r2SCAN meta-GGA predicts that Mg<sub>6</sub>SiO<sub>8</sub> [Fm-3m, No. 225] has a static dielectric constant ε<sub>0</sub> of 8.3.